Computed values

LDA (VWN) predicts that γ-titanium monoaluminide (P4/mmm, tetragonal) ([110], [001] shear strain component = +3%) has a density of electronic states g(E) within roughly 0.2 eV on either side of the Fermi level of 0.940 states/eV per atom and a ⟨vF⟩ of 3.580 10⁵ m/s.
GGA-PBEsol predicts that HfTaNb (P3m1, trigonal) has a density of electronic states g(E) within roughly 0.2 eV on either side of the Fermi level of 1.279 states/eV per atom, a ⟨vF⟩ of 3.095 10⁵ m/s, a VRH shear modulus G of 48.68 GPa, a Young's modulus E in the Hill approximation of 132.6 GPa, an elastic constant C11 of 224.2 GPa and an elastic constant C12 of 151.7 GPa.
LDA predicts that HfTiSi (P4/nmm, tetragonal) has a density of electronic states g(E) within roughly 0.2 eV on either side of the Fermi level of 0.823 states/eV per atom.
GGA-PBEsol predicts that ZrWCoSi2 (I-4m2) (-1.5% biaxial strain in the (001) plane) has a density of electronic states g(E) within roughly 0.2 eV on either side of the Fermi level of 0.808 states/eV per atom, a spin polarisation of the electronic states near the Fermi level of -30.68 %, a largest local magnetic moment (spin contribution) of 0.932 Bohr magnetons, a strain energy per atom of 5.579 meV atom⁻¹ and a mean biaxial stress (tension positive) of -4.165 GPa.
mBEEF predicts that MgHfTe2 (P63/mmc) has a density of electronic states g(E) within roughly 0.2 eV on either side of the Fermi level of 0.028 states/eV per atom.
GGA-PBEsol predicts that AlAu₅P (P4/mmm, tetragonal) has a density of electronic states g(E) within roughly 0.2 eV on either side of the Fermi level of 0.342 states/eV per atom.
r²SCAN predicts that Hf₂MgSi₂ (Immm, orthorhombic) has a density of electronic states g(E) within roughly 0.2 eV on either side of the Fermi level of 0.278 states/eV per atom.
v2-sregTM predicts that La4AuAg2Ga (R-3m) has a density of electronic states g(E) within roughly 0.2 eV on either side of the Fermi level of 1.008 states/eV per atom.